DFT results

tetragonal ruthenium dioxide (space group P4_2/mnm, No. 136), brittle cleavage parallel to the (001) crystallographic plane, tetragonal rutile crystal structure; r²SCAN (remark: this method missed its lab check; leaves out plastic flow and lattice trapping); Griffith K_Ic for the least tough crack-front direction 1.26 MPa m^0.5; maximum Griffith mode-I fracture toughness over crack-front directions 1.31 MPa m^0.5
trigonal zirconium disulfide (space group P-3m1, No. 164), brittle cleavage parallel to the (10-10) crystallographic plane, 1T structure; r²SCAN+rVV10 (remark: this method missed its lab check; leaves out plastic flow and lattice trapping); Griffith K_Ic for the least tough crack-front direction 0.298 MPa m^0.5; maximum Griffith mode-I fracture toughness over crack-front directions 0.424 MPa m^0.5